Calculated properties

## NiMoO3 (nickel molybdenum oxide) [R-3], +2% (0001) biaxial strain
r²SCAN results
strain along the (0001) plane normal: -1.894 %